Compound  Symmetry  Case  Theory  Remark  Workfunction [eV]
Ni<sub>3</sub>Pd<sub>2</sub>PtFe<sub>4</sub>  P4mm, no. 99  (1 1 0) face, 3.7 Å film  DFT-HSE06  -  4.58
RhMg<sub>2</sub>Sr  Cmcm, no. 63  (0 0 1) face, 16.0 Å film  DFT-r2SCAN  -  3.32
V2Sn  I4/mmm  (100) surface, 4.8 Å film  DFT-HSE06  -  3.90
AuTa<sub>4</sub>  Fmmm, no. 69  (0 0 1) face, 11.3 Å film  BEEF-vdW  -  4.96
Mo<sub>3</sub>CsS<sub>3</sub>  P6<sub>3</sub>/m, no. 176  (0001) face, 6.6 Å film  DFT-PBEsol  -  3.89
InWO<sub>4</sub>  Cmmm, no. 65  (0 1 0) face, 10.5 Å film  r2SCAN+rVV10  -  4.32
GaHfSc<sub>2</sub>  -  film, in (110) orientation,, about 9 Å thick (on the ordered crystal's own axes), with Al for the outermost Ga  DFT-PBEsol  -  3.79
ordered Hf<sub>0.6</sub>Ti<sub>0.4</sub>Se<sub>2</sub>  -  Ta-for-Hf substitution (TaHf) (site 2 of 2) in a sheet, 1 in 6  DFT-r2SCAN  -  5.23
Ba3Au  Cmcm  (110) surface, 12.6 Å film  DFT-r2SCAN  -  2.38
Sr3Pd2As3  Cmcm  (001) surface, 7.9 Å film  DFT-PBEsol  -  4.10
CuRhScSi<sub>2</sub>  I-4m2, no. 119  (1 0 0) face, 7.7 Å film  DFT-HSE06  -  4.19
AlFe<sub>3</sub>Sc<sub>2</sub>  P6<sub>3</sub>/mmc, no. 194  (10-10) face, 4.3 Å film  DFT-PBEsol  -  3.31
Cu<sub>2</sub>Ti<sub>3</sub>O  P4<sub>1</sub>32, no. 213  (0 0 1) face, 10.0 Å film  DFT-PBEsol  -  3.88
ordered W<sub>0.5</sub>Mo<sub>0.5</sub>SSe  -  Br-for-Se substitution (BrSe) (next to 2 Mo and 1 W) in a sheet, 1 in 12  DFT-PBEsol  doubtful  4.41
Ga<sub>2</sub>In<sub>2</sub>La<sub>3</sub>  C2/m, no. 12  (0 1 0) face, 10.4 Å film  HSE12  -  3.07
Rh<sub>5</sub>ScMg<sub>4</sub>  P4/mmm, no. 123  (1 1 0) face, 8.8 Å film  DFT-HSE06  -  4.14
V<sub>3</sub>AsN  Cmcm, no. 63  (1 1 0) face, 5.9 Å film  DFT-PBEsol  -  3.89
NiV2Se6  C2/m  sheet, 2 layers  rVV10  -  5.28
Mo<sub>5</sub>W<sub>4</sub>Ta  P4/mmm, no. 123  (1 0 1) face, 9.3 Å film  DFT-PBEsol  -  4.02
Sn<sub>6</sub>In<sub>5</sub>  C2/m, no. 12  (1 1 0) face, 16.2 Å film  DFT (LDA)  -  4.34
Pd<sub>2</sub>Ta  I4/mmm, no. 139  (0 0 1) face, 12.5 Å film  DFT (LDA)  -  5.41
Cu2Sb2Se5  C2/m  sheet, 2 layers  rVV10  -  5.56
Al<sub>2</sub>Fe<sub>3</sub>Ge  P6<sub>3</sub>/mmc, no. 194  (10-10) face, 12.6 Å film  DFT-r2SCAN  -  4.45
Al<sub>6</sub>PdLa<sub>2</sub>  P-3m1, no. 164  (10-10) face, 21.0 Å film  DFT (LDA)  -  3.26
Ga<sub>2</sub>Co  Cmcm, no. 63  (0 0 1) face, 22.4 Å film  DFT-HSE06  -  4.11
Ni<sub>2</sub>ZrMg  -  film, in (010) orientation,, about 10 Å thick (on the ordered crystal's own axes), with In for the outermost Mg  DFT-HSE06  -  4.05
Pd<sub>2</sub>LaSbP  P4/nmm, no. 129  (1 0 0) face, 4.5 Å film  DFT-r2SCAN  -  4.37
VNbSi  Pnma, no. 62  (0 0 1) face, 15.7 Å film  HSEsol  -  4.15
Zn<sub>2</sub>IrTa  I-4m2, no. 119  (1 0 0) face, 6.3 Å film  DFT-PBEsol  -  4.69
AuTi<sub>2</sub>  I4/mmm, no. 139  (0 0 1) face, 22.3 Å film  r2SCAN+rVV10  -  4.27
In<sub>3</sub>SbTe<sub>2</sub>  P-3m1, no. 164  (10-10) face, 11.2 Å film  DFT-HSE06  doubtful: this k-mesh is coarse for a metal  4.42
RuTi<sub>2</sub>  I4/mmm, no. 139  (1 0 0) face, 6.1 Å film  DFT-HSE06  -  3.48